Computed values

α-cristobalite SiO2(101) with 4.9 single silanols per nm², surface O atom (bonded to Si, and to Hf of the adsorbate; 0.3 Å below the adsorbate-free surface's top heavy atom) beside the adsorbed product of the step O-HfCl3* + NH3 → O-HfCl2(NH2)* + HCl (earlier: HfCl4 binds at O-H and loses Cl as HCl), coverage 0.61 per nm² / PBEsol ΔSCF on r2SCAN+rVV10 geometries (remark: its lab check passed, but had no case like this; the product may have lower forms) / oxygen 1s ionisation energy referred to the adsorbate-free surface's vacuum level after calibration against a single measured line 537.19 eV / XPS chemical shift of O 1s from the substrate component -0.75 eV
4H-SiC(0001) surface with one OH bonded to each topmost Si atom, surface O atom (bonded to Si, and to Hf of the adsorbate; level with the adsorbate-free surface's top heavy atom) beside the adsorbed product of the step O-H* + Hf(NMe2)4 → O-Hf(NMe2)3* + HNMe2, adsorbed at an areal density of 1.02/nm² / PBEsol ΔSCF on r2SCAN+rVV10 geometries (remark: its lab check passed, but had no case like this; an idealized termination; the product may have lower forms) / oxygen 1s ionisation energy referred to the adsorbate-free surface's vacuum level after calibration against a single measured line 534.91 eV
SiO2 on Si0.75Ge0.25(001) strained to Si, mean line of the regular O atoms inside the amorphous SiO2 in a stack / HSE06 ΔSCF (remark: one small model of the interface; the alloy is an ordered stand-in) / O 1s BE referenced to the Si$_{0.75}$Ge$_{0.25}$ VBM (calibrated to a single experimental peak) 532.59 eV
bare α-Al2O3(0001), surface O atom (bonded to 3 Al, and to P of the adsorbate; level with the adsorbate-free surface's top heavy atom; one of 3 alike) beside reacted PCl3 (split into P (on O) and 3 × Cl (on Al)), coverage 0.73 per nm² / r2SCAN ΔSCF on r2SCAN+rVV10 geometries (remark: its lab check passed, but had no case like this; other products may be lower) / oxygen 1s ionisation energy referred to the adsorbate-free surface's vacuum level after calibration against a single measured line 537.34 eV / XPS chemical shift of O 1s from the substrate component 2.00 eV / O 1s core-level shift excluding final-state screening, relative to the same line of the substrate 2.15 eV / final-state term of ΔE$_B$(O 1s) relative to the substrate peak -0.15 eV